Calculated properties

| Crystal | Method | Remark | log10 k_fwd (s⁻¹) at 200 °C | log10 k_fwd (s⁻¹) at 300 °C | log10 k_fwd (s⁻¹) at 400 °C | log10 k_b (s⁻¹ per site, unit coverages) at 300 °C |
|---|---|---|---|---|---|---|
| surface reaction MoO(OH)Br2_ads → MoO2Br2_ads + H_ads on single-crystal Mo(321) | harmonic transition-state theory on RPBE//rev-vdW-DF2 | - | 7.5 | 8.5 | 9.1 | -0.9 |
| dissociation of adsorbed CH2OH into adsorbed CHOH and H on the Al/Ir-terminated IrAl(110) surface | harmonic transition-state theory on r2SCAN+rVV10//rev-vdW-DF2 | the same calculation in rev-vdW-DF2 missed its lab check on barriers | 8.2 | 9.0 | 9.6 | 4.1 |